First-principles data

Calculations on Al5As4Sb [Imm2] (+2.4% isotropic strain within the (001) plane) with DFT (r2SCAN) yield an energy difference ΔE with respect to the unstrained lattice of 9.243 meV atom⁻¹ and a mean in-plane stress σ_∥ (positive = tensile) of 2.498 GPa.
Calculations on AgTi2 [I4/mmm] (-0.75% axial strain in the [100] direction) with EAM (force field) yield an energy difference ΔE with respect to the unstrained lattice of 0.316 meV atom⁻¹ and a longitudinal stress in uniaxial tension (+) or compression (−) of -0.769 GPa.
With rVV10, we obtain for IrFe4Ti [F-43m] (+2.4% axial strain in the [001] direction) an energy difference ΔE with respect to the unstrained lattice of 4.209 meV atom⁻¹ and a longitudinal stress in uniaxial tension (+) or compression (−) of 4.412 GPa.
Calculations on PtBa2O2F2 [I4/mmm] ((110) biaxial strain, ε_∥ = -3.6%, ε_⊥ = 0) with MACE-MPA-0 (machine-learned potential) yield an energy difference ΔE with respect to the unstrained lattice of 27.91 meV atom⁻¹ and a mean in-plane stress σ_∥ (positive = tensile) of -7.666 GPa.
With DFT (r2SCAN), we obtain for Zn3Be2S5 [R3m] (+1.2% axial strain in the [0001] direction) an energy difference ΔE with respect to the unstrained lattice of 1.192 meV atom⁻¹ and a longitudinal stress in uniaxial tension (+) or compression (−) of 1.875 GPa.
Calculations on Bi2Ca5O2 [P4/mmm] (+1.2% isotropic strain within the (001) plane) with PET-MAD-S 1.6 (machine-learned potential) yield an energy difference ΔE with respect to the unstrained lattice of 2.727 meV atom⁻¹ and a mean in-plane stress σ_∥ (positive = tensile) of 1.471 GPa.
With SevenNet-l3i5 (machine-learned potential), we obtain for Al5Cu2 [R-3m] ((0001) biaxial strain, ε_∥ = +1.6%, ε_⊥ = 0) an energy difference ΔE with respect to the unstrained lattice of 4.930 meV atom⁻¹ and a mean in-plane stress σ_∥ (positive = tensile) of 3.176 GPa.
With PET-OMat-S (machine-learned potential), we obtain for 3R-InCuO2 (+1.5% shear, axes [1-100] and [11-20]) an energy difference ΔE with respect to the unstrained lattice of 0.479 meV atom⁻¹ and a tangential stress of 0.740 GPa.
Calculations on Hf3PbO [Cmcm] (-1% biaxial strain in the (010) plane) with DFT (PBEsol) (remark: doubtful) yield an energy difference ΔE with respect to the unstrained lattice of 1.466 meV atom⁻¹.
With PET-MAD-S 1.6 (machine-learned potential), we obtain for In5Cu [P4/mmm] (-4.5% isotropic strain within the (100) plane) an energy difference ΔE with respect to the unstrained lattice of 10.40 meV atom⁻¹ and a mean in-plane stress σ_∥ (positive = tensile) of -1.642 GPa.
Calculations on Ta4SrO11 [P6_322] (+2% axial strain in the [1-100] direction) with MACE-MPA-0 (machine-learned potential) yield an energy difference ΔE with respect to the unstrained lattice of 1.504 meV atom⁻¹ and a longitudinal stress in uniaxial tension (+) or compression (−) of 1.917 GPa.
With DFT (PBEsol), we obtain for AlNi4U [F-43m] (+2% isotropic strain within the (001) plane) an energy difference ΔE with respect to the unstrained lattice of 7.032 meV atom⁻¹ and a mean in-plane stress σ_∥ (positive = tensile) of 4.146 GPa.
With PET-OMat-S (machine-learned potential), we obtain for Al2Cu12MgLi [Imm2] (+1.6% isotropic strain within the (010) plane) an energy difference ΔE with respect to the unstrained lattice of 4.164 meV atom⁻¹ and a mean in-plane stress σ_∥ (positive = tensile) of 3.260 GPa.
With MACE-MPA-0 (machine-learned potential), we obtain for 2H-NiBaO3 (-2% isotropic strain within the (0001) plane) an energy difference ΔE with respect to the unstrained lattice of 8.016 meV atom⁻¹ and a mean in-plane stress σ_∥ (positive = tensile) of -4.968 GPa.
With PET-OMAD-S (machine-learned potential), we obtain for Ga4In3SbAs6 [R3m] ((0001) biaxial strain, ε_∥ = +2%, ε_⊥ = 0) an energy difference ΔE with respect to the unstrained lattice of 8.005 meV atom⁻¹ and a mean in-plane stress σ_∥ (positive = tensile) of 2.405 GPa.
Calculations on Hg5MgS2Te4 [P3m1] (+2.4% isotropic strain within the (0001) plane) with DFT (r2SCAN) yield an energy difference ΔE with respect to the unstrained lattice of 8.298 meV atom⁻¹ and a mean in-plane stress σ_∥ (positive = tensile) of 1.710 GPa.